Simulation summary

Compound; Case; Functional; Remark; Ga 1s XPS binding energy shift (initial-state approximation) referenced to the mean of all Ga sites in the defect-free film [eV]; Ga 1s BE shift (initial state only, same atom, defective minus pristine) [eV]
amorphous Ga2O3 (a-Ga2O3); "Ga atom (bonded to 4 O; 3.43 Å from the defect) at interstitial H (charge -1; as a hydroxyl; nearest metals Ga at 2.4 Å, Ga at 2.7 Å, Ga at 2.8 Å, Ga at 2.9 Å and Ga at 3.1 Å)"; DFT-r2SCAN; "not checked against measurements; a learned potential made the glass; metals trap two of the electrons, and in HSE06 such forms are almost never as stable as charge +1; without the cell's charged background, about 0.2 eV higher per unit of positive charge; with the core hole its sign may differ"; -0.13; -0.03